formula  symmetry  theory  result
Lu5Ge3O  I4/mcm  DFT (r2SCAN)  nearest neighbours (Lu–O) 2.15 Å; nearest neighbours (Lu–Ge) 2.85 Å
SrNi<sub>2</sub>In<sub>3</sub>  Cmcm  DFT (r2SCAN)  mean Bader basin volume (Sr) 21.0 Å³; mean Bader basin volume (Ni) 16.8 Å³; mean Bader basin volume (In) 24.1 Å³
CoGa<sub>4</sub>Al  I4/mcm  DFT (r2SCAN)  nearest neighbours (Co–Al) 2.33 Å; nearest neighbours (Co–Ga) 2.57 Å
Tl<sub>4</sub>BiF<sub>7</sub>  C2/m  r2SCAN+rVV10  electron mass within layers 0.55 m_e; electron density of states mass 0.64 m_e; effective density of conduction states at 300 K 1.3e+19 per cm³; distance to the next conduction band 0.43 eV; hole mass 4.4 m_e; hole mass within layers 3.9 m_e
V<sub>6</sub>BP<sub>2</sub>  P-62m  DFT (r2SCAN)  formation energy -0.8 eV per atom
CsMn2GeI8  C2/m  r2SCAN+U+rVV10  states at the Fermi level 0.14 per eV per atom
Ti<sub>4</sub>SnSe<sub>8</sub>  R-3m  DFT (r2SCAN)  bulk modulus 38 GPa
La2Ir4Ga3Sn  P-4m2  DFT (r2SCAN)  colour CIELAB (L*) 78; colour CIELAB (a*) 1; colour CIELAB (b*) 2; colour CIELAB (C*) 2
thortveitite-type Mn2P2O7  C2/m  r2SCAN+U  bulk modulus 126 GPa
C<sub>17</sub>H<sub>18</sub>Br<sub>2</sub>N<sub>2</sub>O  C2/c  r2SCAN+rVV10 shifted to the HSE06 gap  refractive index at long wavelengths 1.89; electronic permittivity 3.58; refractive index at 589 nm 2.02; birefringence at long wavelengths 0.527; birefringence at 589 nm 0.740; Abbe number 6.2
BaYb<sub>2</sub>CoO<sub>5</sub>  Pnma  r2SCAN+U  electron effective mass 15.00 electron masses
BaAgAuGa<sub>2</sub>  Imm2  DFT (r2SCAN)  elastic constant (C11) 104 GPa; elastic constant (C12) 34.5 GPa; elastic constant (C13) 52.9 GPa; elastic constant (C22) 91.0 GPa; elastic constant (C23) 53.9 GPa; elastic constant (C33) 84.5 GPa
C11H18N2O2  P-1  r2SCAN+rVV10  electrons per atom (filled shells, C 2p) 2.8; band centre from the valence band top (filled shells, C 2p) -4.29 eV; electrons per atom (filled shells, H 1s) 0.7; band centre from the valence band top (filled shells, H 1s) -4.85 eV; electrons per atom (filled shells, O 2p) 4.7; band centre from the valence band top (filled shells, O 2p) -2.84 eV
PdCuZn<sub>2</sub>  Pmmn  DFT (r2SCAN)  volume 13 Å³ per atom
Li<sub>3</sub>YBr<sub>6</sub>  C2  r2SCAN + spin-orbit coupling  valence spin splitting 0.00 meV; conduction spin splitting 0.00 meV
Rb2Pb2BiSb  P3m1  r2SCAN+rVV10  electron density of states mass 0.85 m_e; effective density of conduction states at 300 K 2e+19 per cm³; distance to the next conduction band 0.16 eV; hole mass 0.35 m_e; hole density of states mass 1.1 m_e; effective density of valence states at 300 K 3e+19 per cm³
AuAsTe<sub>2</sub>  P2  r2SCAN+rVV10  elastic constant (C44) 8.2 GPa; elastic constant (C55) 2.4 GPa; elastic constant (C66) 13.7 GPa; elastic constant (C15) 2.3 GPa; elastic constant (C25) -0.9 GPa; elastic constant (C35) 4.7 GPa
YBiCu2O2S2  P4mm  DFT (r2SCAN)  mean Bader basin volume (Y) 13.2 Å³; mean Bader basin volume (Bi) 18.3 Å³; mean Bader basin volume (Cu) 12.2 Å³; mean Bader basin volume (O) 12.2 Å³; mean Bader basin volume (S) 22.1 Å³
Mg2Ir3Sn  P-3m1  DFT (r2SCAN)  colour CIELAB (L*) 77; colour CIELAB (a*) 1; colour CIELAB (b*) 2; colour CIELAB (C*) 2
LaYMg<sub>14</sub>  P-6m2  DFT (r2SCAN)  plasma frequency 3.38 eV; rms Fermi velocity 4.07 ×10⁵ m/s; resistivity times mean free path 19.3 ×10⁻¹⁶ Ω m²; lowest plasma frequency 2.78 eV; highest plasma frequency 3.64 eV; resistivity times mean free path along best axis 16.9 ×10⁻¹⁶ Ω m²
Ti<sub>4</sub>WC<sub>5</sub>  R-3m  DFT (r2SCAN)  unscreened plasma energy of free electrons 3.99 eV; least unscreened plasma energy over polarisations 3.81 eV; lowest plasmon 12.50 eV; sunlight absorbed by an opaque piece 48 %; daylight through a 10 nm film 31 %; width of hyperbolic range 0.00 eV
ScW<sub>2</sub>Tc<sub>3</sub>  P4/mmm  DFT (r2SCAN)  mean Bader charge (Sc) 1.46 e; mean Bader charge (W) 0.48 e; mean Bader charge (Tc) -0.80 e
TiV<sub>3</sub>B<sub>4</sub>  Pmm2  DFT (r2SCAN)  interband ε2 (3 eV) 18; interband ε2 (5 eV) 11
Ba<sub>4</sub>SrAl<sub>6</sub>  P-6m2  DFT (r2SCAN)  elastic constant (C11) 52.7 GPa; elastic constant (C12) 9.7 GPa; elastic constant (C13) 20.6 GPa; elastic constant (C33) 58.8 GPa; elastic constant (C44) 13.4 GPa
La<sub>6</sub>GeAs<sub>2</sub>Se<sub>3</sub>  C2/m  r2SCAN+rVV10  band centre from the Fermi level (filled shells, Ge 4p) -1.31 eV; electrons per atom (filled shells, As 4s) 1.5; band centre from the Fermi level (filled shells, As 4s) -10.49 eV; electrons per atom (filled shells, As 4p) 3.8; band centre from the Fermi level (filled shells, As 4p) -2.50 eV; electrons per atom (filled shells, Se 4p) 4.5
Ca<sub>3</sub>Au<sub>2</sub>In<sub>9</sub>  Immm  DFT (r2SCAN)  interband ε2 (0.5 eV) 65; interband ε2 (0.75 eV) 63; interband ε2 (1 eV) 51; interband ε2 (1.25 eV) 38; interband ε2 (1.5 eV) 37; interband ε2 (2 eV) 26
KNaGa<sub>2</sub>H<sub>8</sub>  R-3m  DFT (r2SCAN)  nearest neighbours (Ga–H) 1.58 Å; nearest neighbours (Na–H) 2.38 Å; nearest neighbours (K–H) 2.83 Å
NbNiSn  F-43m  DFT (r2SCAN)  absorption of a small sphere in water (400 to 700 nm) 8.0 μm²/μm³; absorption of a small sphere in water (700 to 1350 nm) 3.0 μm²/μm³
LaMn4O(BO3)3  Cm  hybrid DFT (HSE06)  calculated band gap 3.9 eV
K<sub>3</sub>YBi<sub>2</sub>Se<sub>6</sub>  C2/m  r2SCAN+rVV10  hole mass (along b) 0.58 m_e; hole mass (along a) 0.62 m_e
NpCo<sub>2</sub>B<sub>6</sub>  Immm  DFT (r2SCAN)  electrons per atom (filled shells, Np 6d) 2.3; band centre from the Fermi level (filled shells, Np 6d) -5.12 eV; electrons per atom (filled shells, Np 5f) 4.1; band centre from the Fermi level (filled shells, Np 5f) -1.10 eV; electrons per atom (filled shells, Co 3d) 7.8; band centre from the Fermi level (filled shells, Co 3d) -2.76 eV
Ba<sub>2</sub>Tb<sub>2</sub>Cu<sub>2</sub>Ti<sub>2</sub>O<sub>11</sub>  P4/mmm  r2SCAN+U  formation energy -3.0 eV per atom